First-principles data

When solid-state Mn$_2$(C$_8$H$_{20}$O$_4$Sb)$_4$ (P$\bar{1}$ phase, molecular solid, 1 formula unit in each primitive cell) is calculated with rev-vdW-DF2, the D$_{calc}$ is 1.773 g/cm3. When the reaction O-AlMe2* + glycol → O-AlMe(OCH2CH2OH)* + CH4 (co-reactant's ligand exchange; following O-H* + AlMe3 → O-AlMe2* + CH4; the grafted Al is bonded to one O and one OH of the surface) on α-cristobalite SiO$_2$(101) at a hydroxyl coverage of 4.9 nm⁻² (one OH per silanol Si) (periodic cell with a 1.63 nm² cross section) is calculated with RPBE//r2SCAN+rVV10 (remark: not checked against measurements; includes a rearrangement of the surface), the initial-state adsorption energy ΔE$_{ads}$ (negative if energetically favourable) is -0.66 eV. When the reaction Rh(EtCp)(chd)* → Rh(cyclo[C(CHCH3)CHCHCHCH])(chd)* + H* on Rh(211) precovered with 7.9 O per nm² (1.78 nm² cell, chd: 1,3-cyclohexadiene) is calculated with harmonic transition-state theory on r2SCAN+rVV10//rev-vdW-DF2 (remark: the same calculation in rev-vdW-DF2 missed its lab check on clean surfaces' barriers; the layer rearranges into a higher form than its reference, and a lower one may exist; the slab's lower magnetic state isn't used; may be too fast, as any rise to the separated fragments isn't counted), the log10 γ (reaction probability per gas-phase collision with the surface, no blocking by the layer, 300 °C) is 0.0. We ran rev-vdW-DF2 on the band of the bend of SiH bonded to three Si (4 modes per cell) at the reacting site after the step B2H6(g) → BH3* + BH3(g) (at two neighbouring top atoms (bare Si and bare Si)) on H-terminated Si(111) (apart from the reaction site) (lateral cell size 1.2 nm²) (remark: not checked against measurements; the product may have lower forms) and found that its IR intensity per cell with the field normal to the surface is 0.2 km/mol. We ran r2SCAN+rVV10 on r2SCAN geometries on an added Ga atom in a-LaAlO$_3$ (Fermi energy at midgap) (remark: not checked against measurements; a learned potential made the glass) and found that its thermodynamically stable charge state is 3 e. When an O atom (bonded to 1 In and 2 Ga; 3.21 Å from the defect) at interstitial H (charge +1; as a hydroxyl; nearest metals Ga at 2.3 Å, Ga at 2.6 Å, In at 2.7 Å, Ga at 2.8 Å and In at 3.0 Å) in non-crystalline In–Ga–Zn oxide with [In]:[Ga]:[Zn] = 1:2:1 is calculated with r2SCAN meta-GGA (remark: such values missed their lab check; a learned potential made the glass), the ¹⁷O C_Q is 4.14 MHz and the asymmetry parameter of the nuclear quadrupole interaction is 0.56. When the ligand transfer Cl* + Zn(CH3)2 → CH3* + ZnCl(CH3), which hands CH3 to a top Hf atom (originally bonded to 4 O and 3 Cl) on chlorinated monoclinic HfO2(-111), with 9.2 Cl per nm² (1.31 nm² cell) is calculated with ωB97M-V//r2SCAN+rVV10 (remark: r2SCAN+rVV10 missed its lab check on barriers; includes the strain of a crowded layer), the ΔE‡ relative to the adsorbed state is 0.98 eV and the E$_{TS}$ − E$_{separated}$ reactants is 0.56 eV. We ran HSE06 ΔSCF on r2SCAN+rVV10 geometries on a C atom (in C2H2; bonded to H and C, and to Si of the surface) of reacted C2H2 (inserted into a surface Ge-Si bond) on dimerized (100) surface of Si$_{0.5}$Ge$_{0.5}$ with (2×1) periodicity and one hydrogen atom adsorbed on each dimer atom (areal coverage of 0.82 per square nanometer) (remark: one random arrangement of the alloy; other products may be lower; less sure, as electrons probably drifted into a level that the hole pulls down) and found that its C 1s core-level binding energy (CLBE, from the surface's pre-adsorption vacuum level, aligned to one measured peak) is 288.45 eV. We ran HISS on the Si_2Ge≡Ge• dangling bond with added Cl, near the SiO$_2$/relaxed Si$_{0.25}$Ge$_{0.75}$(001) interface (z = 0.9 Å into Si$_{0.25}$Ge$_{0.75}$, with z = 0 at interface 1) (remark: one site in one model; shallow levels aren't counted; a lower structure may be missing) and found that its stable charge state for E$_F$ from E$_V$ to E$_C$ in Si$_{0.25}$Ge$_{0.75}$ is 0.00 e. We ran optB88-vdW//rev-vdW-DF2 on HCHO adsorbed on Ru(0001) precovered with 1,5-cyclooctadiene at 1.3 molecules per nm² (1.59 nm² cell, cod: 1,5-cyclooctadiene) (remark: the same calculation in rev-vdW-DF2 missed its lab check on clean surfaces) and found that its binding energy to the surface (negative if bound) is -1.44 eV. We ran r2SCAN meta-GGA on the oxygen vacancy with an added hydrogen atom near the interface of SiO$_2$ deposited on the polar faces of GaN (GaN(0001)/a-SiO$_2$, Ga face, interface 1, distance 2.5 Å into a-SiO$_2$) (remark: one site in one model; the defect moves or rebonds away from this site; the passivant doesn't stay bonded at the defect; not checked against measurements) and found that its hydrogen binding energy referenced to the free atom (Fermi energy at the GaN valence-band maximum, positive if favourable) is 4.00 eV. When Si on Hf's site near the interface of monoclinic HfO2(001) on amorphous SiO2 (5.8 Å into the monoclinic HfO2 from interface 1, at a site bonded to 7 O) is calculated with HSE06 hybrid DFT (remark: one site in one model; this method missed its lab check; includes rebonding), the optical charge-transition level (-1 → 0) above E$_V$ of m-HfO$_2$ is 2.48 eV, the E$_{relax}$ after vertical transition (-1 → 0) is 2.45 eV and the ΔQ (0/-1) is 5.8 amu^½ Å. We ran r2SCAN+rVV10 on 2D Si$_2$SeTe (SnS prototype), top Si+Se, bottom Si+Te (lowest-energy structure from a 2×2 supercell search, polar-phase lattice, space group P1) (remark: not checked against measurements; the gap closes away from the polar form, so it's sensitive to the k-mesh; only roughly relaxed, and may have returned to the polar or another known form) and found that its energy measured from that of the polar phase is 74.00 meV per 4-atom cell. We ran r2SCAN meta-GGA on Ar at a vacancy trap on the Al sublattice of Ti$_2$AlC (space group P6$_3$/mmc, #194) (Ar coordinated by 6 Ti and 6 Al, vacancy formation energy included, Ar referenced to Ar gas and removed Al to elemental Al) (remark: not checked against measurements) and found that its solution energy without ZPE correction is 5.18 eV and its ZPE-corrected solution energy is 5.22 eV. We ran RPBE on Ga_1 on W(110) (remark: the same calculation in r2SCAN+rVV10 missed its lab check on metal adatoms) and found that its E$_{ad}$, free-atom reference (negative for exothermic adsorption) is -3.082 eV. When a Si atom (bonded to 3 H and N, and to 2 Co of the surface) of intact adsorbed trisilylamine on bare (0001)-oriented cobalt surface (areal coverage of 1.19 per square nanometer) is calculated with r2SCAN ΔSCF on r2SCAN+rVV10 geometries (remark: its lab check passed, but had no case like this; at best metastable, as a reacted form is lower), the Si 2p3/2 core-level binding energy relative to E$_F$ (calibrated against one experimental peak) is 100.48 eV. When the reaction Al(Me-amd)(CH3)2* → Al(CH3)2* + Me-amd* on Al/Cu-terminated η2-CuAl(001) (axes b < c < a) (Me-amd: N,N'-dimethylacetamidinate) is calculated with harmonic transition-state theory on r2SCAN+rVV10//rev-vdW-DF2 (remark: the same calculation in rev-vdW-DF2 missed its lab check on barriers; no saddle was found on the path), the 200 °C forward rate constant, log10(k/s⁻¹) is 11.9, the 300 °C forward rate constant, log10(k/s⁻¹) is 12.4, the 400 °C forward rate constant, log10(k/s⁻¹) is 12.8, the log10 of the reverse rate constant in s⁻¹ at 300 °C, per site at unit coverages is 9.8 and the log10 of the fraction of gas-phase collisions with the surface that lead to reaction at 300 °C is 0.0. We ran r2SCAN meta-GGA on a Ga atom (bonded to 4 O; 2.62 Å from the defect) at interstitial H (charge +1; as a hydroxyl; nearest metals Ga at 2.4 Å, Ga at 2.5 Å, Ga at 2.6 Å, Ga at 2.8 Å and Ga at 3.1 Å) in amorphous In-Ga oxide (In:Ga = 1:5) (remark: not checked against measurements; a learned potential made the glass; includes a lasting rearrangement of the glass; without the cell's charged background, about 0.2 eV higher per unit of positive charge; with the core hole its sign may differ) and found that its Ga 1s binding energy shift in the initial-state approximation, relative to the Ga mean in the pristine film is 0.20 eV and its initial-state gallium 1s core-electron binding energy minus that of the same atom without the defect is 0.00 eV. We ran ωB97X-D3(BJ) on the gas-phase ligand exchange ReF6 + Zn(C2H5)2 → Re(C2H5)F5 + Zn(C2H5)F and found that its internuclear separation of the reacting Re–F bond in the first reactant is 1.82 Å, its Mayer's bond order for the reacting rhenium-fluorine bond in the first-listed reactant is 1.07, its Hirshfeld partial charge on the Re atom of the first reactant is 0.92 e, its internuclear distance of the reacting Zn–C bond in the second reactant is 1.96 Å, its Mayer bond order (MBO) of the reactive Zn–C bond in the second reactant is 0.97 and its charge on the zinc centre in the second reactant by Hirshfeld partitioning is 0.48 e. We ran DFT (PBEsol) on Co diffusion along the coincidence interface of Ru(0001) with Si-terminated 3C-SiC(111) (surface cell ratio 4:3, misorientation 30°, ε1 = 1.4% and ε2 = 1.4% in SiC) (remark: the same calculation in r2SCAN missed its lab check; an idealized interface) and found that its segregation energy referenced to the solute's lowest-energy site in bulk Ru (negative values favor segregation) is -0.31 eV. We ran ωB97M-V/SMD//B3LYP-D4 with no outer waters on [La(C$_2$H$_3$O$_2$)(OH)(H$_2$O)$_7$]+ in water (capped square antiprismatic, singlet, ligand bound by 1 carboxyl O; ligand, in any protonation state: acetate) and found that its La–O(carboxyl) Wiberg bond index is 0.32, its bond order between lanthanum and coordinated OH⁻ from Wiberg analysis is 0.37, its minimum La–water Wiberg bond order is 0.17 and its largest La–water Wiberg bond order is 0.24. We ran HSE06 on r2SCAN geometries on an O atom (bonded to 4 Ga; 3.62 Å from the defect) at interstitial H (charge +1; as a hydroxyl; nearest metals Ga at 2.4 Å, Ga at 2.4 Å, Ga at 2.8 Å, Zn at 3.0 Å and Ga at 3.1 Å) in non-crystalline In–Ga–Zn oxide with [In]:[Ga]:[Zn] = 1:4:1 (remark: such values missed their lab check; a learned potential made the glass) and found that its ¹⁷O C_Q is 3.16 MHz. We ran PBEsol on r2SCAN geometries on vacancy-assisted potassium migration in NiAl (space group Pm$\bar{3}$m, #221) (Ni-site substitutional–vacancy pair, vacancy also on the Ni site) (remark: the same calculation in r2SCAN missed its lab check; may not be converged with the cell's size; an upper bound) and found that its E$_a$ for diffusion at constant c$_v$ is 2.49 eV. When rocksalt-structured GaN with 4.17% of its cation sites taken by Be and 4.17% by Sn (stress-free, Ga$_{44}$Be$_2$Sn$_2$N$_{48}$ SQS supercell, one configuration) is calculated with r2SCAN meta-GGA (remark: the same calculation in HSE06 missed its lab check), the theoretical VBM–CBM gap (counting any defect levels) is 1.2 eV. We ran harmonic transition-state theory on RPBE//rev-vdW-DF2 on the decomposition of chemisorbed or physisorbed CH$_2$CCHC to surface-bound CH$_2$CCC and H on Co/Si-terminated CoSi$_2$(110) and found that its 200 °C forward rate constant, log10(k/s⁻¹) is 2.8, its 300 °C forward rate constant, log10(k/s⁻¹) is 4.7, its 400 °C forward rate constant, log10(k/s⁻¹) is 6.0 and its log10 of the reverse rate constant in s⁻¹ at 300 °C, per site at unit coverages is 8.3. We ran r2SCAN meta-GGA on P substituting for In near the interface of Al$_2$O$_3$ with In-terminated InP(001) (8.6 Å into the InP from interface 2, the lower cation-terminated (001) face of InP against Al2O3, at a site bonded to 4 P) (remark: one site in one model; one charge is only metastable; the same calculation in HSE06 missed its lab check) and found that its E(0/-1) − E$_V$, with E$_V$ of InP is 1.39 eV. When H at a vacancy trap on the Si sublattice of MoSi$_2$ (space group I4/mmm, #139) (H coordinated by 1 Mo and 4 Si) is calculated with RPBE on rescaled r2SCAN geometries (remark: not checked against measurements), the ZPE-uncorrected E$_{bind}$(H_i–vacancy) with attraction taken as positive is 1.46 eV and the E$_b$(H–vacancy) for interstitial H (positive = bound, incl. r²SCAN ZPE) is 1.53 eV. When the reaction of 5 Mo(CO)6, 3 SiCl4 and 6 H2, all gaseous, to give solid Mo5Si3 plus 30 CO and 12 HCl in the gas phase is calculated with ωB97M(2) with measured sublimation enthalpies and rev-vdW-DF2's formation energy of the solid (remark: the same calculation in ωB97M-V missed its lab check), the enthalpy of reaction at 298 K is 21.00 eV. We ran ωB97X-D3(BJ) on the transition state of the gas-phase ligand exchange Nb((CH3)3CN)(N(CH3)2)3 + SiH2I2 → Nb((CH3)3CN)(N(CH3)2)2I + SiH2IN(CH3)2 (singlet channel, step 2 out of 2) and found that its r(Si–N) for the bond made in the reaction is 1.89 Å and its Si–N Mayer BO (bond made in the reaction) is 0.74. When one HF molecule on free-standing graphene with a four-atom hole (one C and its three neighbours) (activated complex for permeation) is calculated with r2SCAN+rVV10, the distance d$_{CM}$ along the surface normal from the sheet's mid-plane to the centre of mass is 0.00 Å, the lateral center-of-mass offset from the defect center is 0.02 Å, the acute angle between the line from the molecule's F to its H and the sheet's normal is 90 degrees, the net Bader charge on the molecule is -0.14 e, the minimum molecule–sheet distance d(H_mol–C_sheet) is 1.63 Å and the intramolecular F-H bond length is 0.966 Å. When the reactant complex of the gas-phase ligand exchange SnH(CH3)3 + AlH3 → SnH2(CH3)2 + AlH2(CH3) (singlet) is calculated with ωB97X-D3(BJ), the scissile Sn–C bond distance is 2.12 Å, the MBO of the Sn–C bond that breaks in the reaction is 1.08, the scissile Al–H bond distance is 1.60 Å, the MBO of the Al–H bond that breaks in the reaction is 0.89, the r(Sn–H) for the bond made in the reaction is 2.94 Å and the Sn–H Mayer BO (bond made in the reaction) is 0.05. We ran HSE06 ΔSCF on r2SCAN geometries on Ga on Al's site next to Ge on Al's site in alpha-Al2O3 (space group R-3c) (charge -1, atom: Ga with 6 O at 1.95 to 2.00 Å, part of the defect) (remark: such values missed their lab check, which had only other elements) and found that its Ga 2p binding energy minus that of gallium substituting for aluminum in charge state 0 is -0.71 eV.